{"formula": "NbAlF3", "sg": "Pm-3m", "xc": "PET-MAD-S 1.6 (machine-learned potential)", "formation energy from the elements [eV per atom]": -1.68}
{"formula": "rhombohedral V₃Al₄C₆", "sg": "R3̄m", "xc": "SevenNet-l3i5 (machine-learned potential)", "bulk modulus B_0 [GPa]": 197}
{"formula": "orthorhombic OsMoNb₆", "sg": "Pmmm", "xc": "HSE", "remark": "doubtful: it includes the strain energy of another functional's geometry", "formation energy from the elements [eV per atom]": -0.23}
{"formula": "rhombohedral WLu₆O₁₂", "sg": "R3̄", "xc": "r²SCAN", "remark": "doubtful", "conduction-band effective mass [m_e]": 4.67}
{"formula": "monoclinic MnCdTe₂", "sg": "Cm", "case": "-1% biaxial strain in the (001) plane", "xc": "SevenNet-0 (machine-learned potential)", "strain-induced change in total energy [meV per atom]": 1.006, "mean in-plane normal stress in the tension-positive convention [GPa]": -0.461}
{"formula": "monoclinic Al₂NaS₃I", "sg": "Cm", "case": "on the lattice of AgAl2S3I", "xc": "HSE", "conduction-band effective mass [m_e]": 0.38}
{"formula": "Cu2In", "sg": "C2/m", "xc": "r2SCAN-L", "formation energy from the elements [eV per atom]": 0.06, "expt.": "Cu2In (η, P63/mmc): formation enthalpy = -24 kJ/mol, or -0.0829 eV/atom"}
{"formula": "cubic Cd₈IrCu₃", "sg": "Pm3̄m", "xc": "HISS", "calculated bandgap [eV]": 0.00}